Computed values

crystal & symmetry & case & functional & adsorption energy of whole H2 in RPBE [eV] \\
\hline
tetragonal WSi2 & - & (110) surface plane & RPBE & -0.47 \\
Zr2PtSi2 & Immm & (121) surface & RPBE & -0.18 \\
Sc5Rh4Si10 & P4/mbm & (110) surface plane & RPBE & -0.15 \\
Hf3Cu4Si4 & Immm & (121) surface & RPBE & -0.25 \\
hexagonal NbB2 & - & (10-11) surface plane & RPBE & -0.14 \\
Co4ZnGa11 & P2/m & (111) surface & RPBE & -0.48 \\
Pd8Au2Al & C2/m & (51-1) surface plane & RPBE & -0.09 \\
TiAl2Si & I4/mmm & (112) surface plane & RPBE & -0.15 \\
ReRu6Ga5 & Cmmm & (010) surface & RPBE & -0.46 \\
DyNiGe2 & Cmcm & (131) surface plane & RPBE & -0.11 \\
NiPdSi & P-62m & (11-21) surface & RPBE & -0.29 \\
Mg4Rh7As6 & Im-3m & (111) surface & RPBE & -0.09 \\